DFT results

## AgCu (space group P4/mmm), (110) surface, 4.1 Å film
r2SCAN+D4 results
surface energy: 1.48 J/m2

## HgZn4S2Te3 (space group No. 160), (11-20) slab, thickness t = 6.2 Å
r2SCAN results
surface energy: 0.21 J/m2

## CoPtZn2 (space group Fm-3m), (110) surface, 10.4 Å film
HSE03 results
remark: doubtful: it includes the strain energy of another functional's geometry
surface energy: -0.40 J/m2

## InGeI3 (space group No. 63), (110) slab, thickness t = 8.3 Å
LDA results
remark: doubtful: it includes the strain energy of another functional's geometry
surface energy: 0.21 J/m2

## Ru3Ga2Al (space group No. 65), (100) slab, thickness t = 6.3 Å
PET-OMAD-S (machine-learned potential) results
surface energy: 1.95 J/m2

## K4OBr2 (space group I4/mmm), (100) surface, 12.8 Å film
vdW-DF2 results
remark: doubtful: it includes the strain energy of another functional's geometry
surface energy: 0.25 J/m2

## TaRhNiCu (space group No. 119), (100) slab, thickness t = 5.7 Å
PBEsol results
surface energy: 2.84 J/m2

## caesium borohydride (space group No. 216), (001) slab, thickness t = 10.8 Å
r2SCAN+D3(BJ) results
surface energy: 0.14 J/m2

## KNa2VO4 (space group No. 121), (100) slab, thickness t = 14.3 Å
vdW-DF-cx results
remark: doubtful: it includes the strain energy of another functional's geometry
surface energy: 0.64 J/m2

## alpha-quartz SiO2 (space group P3221), (0001) surface, 5.5 Å film
non-SCC DFTB (tight binding) results
surface energy: 1.60 J/m2
experiment: SiO2 (quartz, P3121): mean surface energy = 0.78 J/m² (powder)

## Ba2Cu4Zn5 (space group No. 12), (001) slab, thickness t = 18.7 Å
r2SCAN+SOC results
remark: doubtful: it includes the strain energy of another functional's geometry
surface energy: 0.77 J/m2

## CrMo2CN2 (space group No. 187), (11-20) slab, thickness t = 8.5 Å
PET-OMat-S (machine-learned potential) results
surface energy: 2.55 J/m2

## SnTe2 (space group Pa-3), (110) surface, 7.9 Å film
r2SCAN results
remark: doubtful: it includes the strain energy of another functional's geometry
surface energy: 0.17 J/m2

## Ba4Au3 (space group No. 166), (10-11) slab, thickness t = 9.4 Å
SCAN+rVV10 results
remark: doubtful: it includes the strain energy of another functional's geometry
surface energy: 0.57 J/m2

## La2Sc2Sb2P (space group No. 139), (100) slab, thickness t = 7.2 Å
r2SCAN+SOC results
remark: doubtful: it includes the strain energy of another functional's geometry
surface energy: 0.83 J/m2

## RhPt2Sn4 (space group No. 166), (10-11) slab, thickness t = 3.6 Å
mBEEF results
remark: doubtful: it includes the strain energy of another functional's geometry
surface energy: 0.84 J/m2